With PBEsol, we obtain for MgCdSn₂SbAs₃ in Cm a mean atomic volume of 29 Å3/atom.
With PET-OMAD-S (machine-learned potential), we obtain for BaSrAg₂Zn₂ in P-3m1 a lowest optical phonon frequency at Γ (imaginary shown as negative) of 61.96 1/cm.
Calculations on TaW₂MoAs₄ in Amm2 (cell parameters taken from TaW₂MoP₄) with PBEsol yield an electron-phonon resistivity at 300 K of 18 μΩ-cm.
Calculations on ordered Ta₀.₇₅Nb₀.₂₅Ga in Cm with PBEsol yield a ΔH_f of -0.3 eV atom⁻¹.